Calculated properties

Within DFT (r2SCAN), spinel Ni₂CoO₄ (Fd3̄m, #227) is found to have a K_0 of 211 GPa.
Within DFT (r2SCAN), the (100) Ti₃Al₂O surface (P4₁32, #213) is found to have a work function φ of 3.8 eV.
Dy3Pd2Ga9 (Immm) was studied in Meep, on r²SCAN, where its wire-grid polarisation extinction ratio for 193 nm light equals 16.1 dB and its pass-axis transmittance of the wire grid at 193 nm equals 31 %.
Fe₆CoSi (P4/mmm, #123) was studied in Meep, on r²SCAN, where its wire-grid polarisation extinction ratio for 193 nm light equals 18.7 dB and its pass-axis transmittance of the wire grid at 193 nm equals 27 %.
Within hybrid DFT (HSE06), Li2HfO3 (Cmmm) is found to have a 300 K lattice thermal conductivity (LTC) along a from the Peierls–Boltzmann equation using HSE06 of 15.09 W/mK, a BTE-calculated LTC along the b axis at 300 K using HSE06 of 5.35 W/mK, a lattice thermal conductivity along the c axis at 300 K (BTE, HSE06) of 17.82 W/mK, a MFP below which phonons contribute 50% of κ_lat at 300 K (HSE06, BTE) of 77.4 nm, an average isotopically pure lattice thermal conductivity at 300 K (BTE, HSE06) of 12.82 W/mK and a τ_4ph⁻¹/τ_tot⁻¹ for heat-carrying phonons at T = 300 K (HSE06, Boltzmann equation) of 15.6 %.
Within HSE06 with spin-orbit coupling, TlSrCl3 (Cmcm) is found to have a HSE06+SOC band gap of 4.75 eV and a topologically nontrivial band gap calculated with HSE06 of 0.00 eV.
Pt₂Sn₃ (P6₃/mmc, #194) was studied in DFT (r2SCAN), where its magnetization M equals 0.0 μ_B/atom.
Mg₂Ga₂Te₅ (P3̄m1, #164) was studied in a learned potential, harmonic, on a structure that the potential relaxed and DFT didn't, where its minimum optical mode frequency at Γ from a machine-learning force field (MLFF, imaginary modes negative) equals 28 cm⁻¹, its maximum phonon frequency at Γ from a machine-learned interatomic potential (no NAC) equals 280 cm⁻¹, its MLIP-predicted frequency of the softest cell-doubling mode (negative for an unstable mode) equals 13 cm⁻¹, its MLIP minimum phonon frequency ω_min (negative if imaginary, otherwise 0) equals 0 cm⁻¹, its maximum phonon frequency (machine-learning potential) equals 280 cm⁻¹ and its mean phonon frequency ⟨ω⟩ (MLIP) equals 135 cm⁻¹.